First-principles data

With r²SCAN+rVV10, we obtain for Re on the Sr site (9-fold site) in n = 2 Ruddlesden–Popper Ti₂Sr₃O₇ (substitution level 1/12) a net spin moment of the cell of 1 μB and a largest spin moment on one atom of 0.493 μB.